Calculated properties

At the r²SCAN level, Mg on Hf's site next to Sn on Hf's site in monoclinic HfO2 [P21/c] shows a lowest energy found at a separation of 4.54 Å relative to the nearest-neighbor pair (charge state -2) of 0.03 eV.